Simulation summary

* PdAu2Cd intermetallic (P4/mmm): r2SCAN net magnetization 0.00 μ_B/atom